Calculated properties

According to r2SCAN, In on Ge's site next to P on Ge's site in diamond-cubic Ge [Fd-3m] (at the measured lattice, charge 0, C3v symmetry, local vibrational mode: the 2nd highest of 2) has a harmonic vibrational frequency of 337 cm-1 and an ω_harm (64-site cell, 1 k-point) of 337 cm-1.
According to PBEsol ΔSCF on r²SCAN+rVV10 geometries, a Si atom (in SiH3; bonded to 3 H, and to 2 O of the surface) of the adsorbed product of the step O-H* + SiH3(NSi2H6) → O-SiH3* + disilazane on monoclinic HfO₂(1̄11) hydroxylated to 2.3 bridged and 2.3 terminal OH groups/nm² (adsorbate coverage of 0.76 per nm²) (remark: its lab check passed, but had no case like this; the product may have lower forms) has a Si 2p3/2 BE (vs. E_vac of the adsorbate-free surface, one-point calibration to experiment) of 106.11 eV.
According to r2SCAN, an O atom (bonded to 1 In, 1 Ga and 2 Zn; 3.49 Å from the defect) at an O vacancy with one H 3.4 Å away (charge -1; as H on metal; the missing O was bonded to 1 Ga and 3 Zn; the metals nearest to the vacant site are Zn at 1.5 Å, Ga at 1.6 Å, Zn at 2.8 Å, Zn at 3.3 Å and Zn at 3.4 Å) in amorphous indium gallium zinc oxide with an atomic ratio of In:Ga:Zn = 1:1:2 (remark: not checked against measurements; a learned potential made the glass; metals trap two of the electrons, and in HSE06 such forms are almost never as stable as charge +1; without the cell's charged background, about 0.2 eV higher per unit of positive charge; with the core hole its sign may differ) has an initial-state O 1s core-level shift (CLS) from the mean O binding energy in the defect-free film of 0.41 eV and an initial-state O 1s core-level binding energy shift relative to the same atom in the defect-free structure of -0.07 eV.
According to LAK ΔSCF on r²SCAN geometries, an O atom (neighbours In at 2.07 Å (which has 5 O), In at 2.08 Å (5 O), In at 2.11 Å (5 O); 2.34 Å from the defect) at interstitial H (charge -1; as H on metal; nearest metals In at 1.8 Å, In at 2.1 Å, In at 2.3 Å, In at 2.8 Å and In at 3.5 Å) in amorphous In-Ga-O with In:Ga = 3:1 (remark: not checked against measurements; a learned potential made the glass; usually not the lowest form at this charge; without the cell's charged background, about 0.2 eV higher per unit of positive charge) has an O 1s core-level binding energy shift relative to the O average in the defect-free film of -0.17 eV.
According to r2SCAN, Li on W's site in amorphous Ta40W35Si25 (mean over sites) (remark: not checked against measurements; a learned potential made the glass; only 1 site gave a value; sites were chosen for an easy hop of the host's atom) has a binding energy to a neighboring W vacancy (positive = attractive) of 0.04 eV, a ΔE‡ for the hop into a neighboring W vacancy of 1.33 eV and a ΔQ relative to W self-diffusion (ΔEm − Eb, vacancy mechanism, Eb > 0 for attraction) of -1.48 eV.
According to optB88-vdW//rev-vdW-DF2, AlH3(N(CH3)3) adsorbed on Mo(110) precovered with 2.3 (Cp) per nm² (supercell area of 1.75 nm²) (remark: the same calculation in rev-vdW-DF2 missed its lab check on clean surfaces; it may split as it lands; an adsorbed state may be short-lived; the clean surface's cell may differ in width) has a shift in adsorption energy vs. the clean surface (positive if weaker) of 0.23 eV.
According to r²SCAN with half a core hole, an O atom (neighbours Ga at 1.91 Å (which has 5 O), Zn at 1.97 Å (4 O), Ga at 1.98 Å (4 O), In at 2.23 Å (6 O); 2.34 Å from the defect) at an O vacancy (charge 0; the missing O was bonded to 1 In, 2 Ga and 1 Zn; nearest metals In at 1.6 Å, Ga at 1.6 Å, Ga at 2.7 Å, Zn at 3.1 Å and Ga at 3.2 Å) in amorphous indium gallium zinc oxide with an atomic ratio of In:Ga:Zn = 3:2:1 (remark: such values missed their lab check; a learned potential made the glass; the structure isn't a minimum in HSE06) has a defect-induced shift of the same atom's O K-edge onset of -0.48 eV and an O K-edge NEXAFS centroid shift referenced to the same atom without the defect of -0.17 eV.
According to r²SCAN+rVV10, the reaction La-O + HCl → La-Cl + H-O of one molecule with one La-O bond in amorphous La₂Hf₂O₇ network (one representative 2.55 Å La–O bond, attacked La bonded to 8 O, leaving O bonded to 2 Hf and 2 La at 95°, 99° and 129° to the bond, product state) (remark: a learned potential made the glass; other bonds change too; the molecule falls apart with no barrier; the attacked bond doesn't fully break) has a net Bader charge of the lanthanum atom under attack of 2.11 e, a Bader charge on the leaving O atom of -1.34 e, a Bader charge on the Cl atom of the molecule of -0.76 e and a Bader effective charge of the H atom that undergoes transfer of 0.59 e.
According to LAK with a full core hole on r²SCAN geometries, an O atom (neighbours Ga at 1.86 Å (which has 4 O), Zn at 1.89 Å (4 O), In at 2.15 Å (6 O)) in amorphous indium gallium zinc oxide with an atomic ratio of In:Ga:Zn = 2:1:3 (no defects, quench #6, broadening = 1 eV, energy calibrated to expt. ZnO peak) (remark: such values missed their lab check; a learned potential made the glass) has an O K-edge absorption threshold (taken at a cross-section of 0.25 Mb) of 532.32 eV, an O K-edge XAS centroid (528–548 eV) of 538.10 eV and an energy of the sole O K-edge XANES peak of 534.7 eV.
At the binary-encounter-Bethe (BEB) theory on G0W0 levels//ωB97X-D3(BJ) level, gaseous TaCl4(OSiMe3) (name: tetrachloro(trimethylsiloxo)tantalum) (remark: not checked against measurements) shows a k_ion (Maxwellian electrons, kBT = 2 eV) of 5.5e-16 m³/s, a k_ion (Maxwellian electrons, kBT = 3 eV) of 5.5e-15 m³/s, a k_ion (Maxwellian electrons, kBT = 5 eV) of 4e-14 m³/s and a k_ion (Maxwellian electrons, kBT = 10 eV) of 2.2e-13 m³/s.
At the PBEsol on HSE06 geometries level, an O-for-N substitution complexed with a Mn-for-Ga substitution in α-GaN (charge q = +1, electron spin 2, symmetry ≈ Cs) shows a total spin-up minus spin-down population of the Ga atoms of 0.13 electrons, a total spin-up minus spin-down population of the Mn atoms of 3.60 electrons, a total spin-up minus spin-down population of the N atoms of 0.18 electrons and a total spin-up minus spin-down population of the O atoms of 0.09 electrons.
At the r²SCAN+rVV10 level, the reaction O-H* + (O)2Zr(NMe2)2* → (O)3Zr(NMe2)* + HNMe2 (later ligand exchange; following O-H* + Zr(NMe2)4 → O-Zr(NMe2)3* + HNMe2 and then O-H* + O-Zr(NMe2)3* → (O)2Zr(NMe2)2* + HNMe2; the grafted Zr is bonded to two O and one OH of the surface) on α-Al₂O₃(0001) bearing 15.3 bridging OH per nm² (hydroxylated) (cell area 1.37 nm²) shows a ZPE correction to Ea of -0.09 eV and a ZPVE correction to the reaction energy to the separated products of 0.03 eV.
According to r²SCAN+rVV10, the reaction Cl* + H* → HCl(g) (recombinative desorption) at two top atoms that face each other across a trough (In-Cl and As-H) on otherwise clean InAs(110) surface (1.57 nm² supercell) (remark: this method missed its lab check on barriers) has an activation energy of 0.48 eV, an Ea,rev (from adsorbed products) of 0.00 eV and an overall energy barrier including desorption (largest rise from any state to a later one) of 1.05 eV.
According to PBEsol, Mg diffusion in bulk fcc Ir (remark: the same calculation in r2SCAN missed its lab check) has a diffusion activation energy Q, including any defect formation of 4.59 eV.
According to PBE0-D4//rev-vdW-DF2, solid Ni(C11H25NPS)2 (C11H25NPS has SMILES CC(C)N=P([S-])(C(C)(C)C)C(C)(C)C) (crystal of discrete molecules packed in P21/c, 4 f.u. in the primitive cell) (remark: the same calculation in rev-vdW-DF2 missed its lab check on differences between like compounds) has an E_sub (no ZPE or thermal corrections) of 125.4 kJ/mol, a ΔH_subl at 298 K (est., static energy less 2RT) of 120.4 kJ/mol and a van der Waals (D4) contribution to the static-lattice sublimation energy of 145.7 kJ/mol.
At the rev-vdW-DF2 level, Sc(cyclo[CCHCHCHCH])CpCl adsorbed on Sc/Si-terminated ScSi(010) (axes c < a < b) shows a r_max(C–C), adsorbate-internal bonds of 1.43 angstrom and an intramolecular Sc–Cl bond length of the adsorbed species of 2.60 angstrom.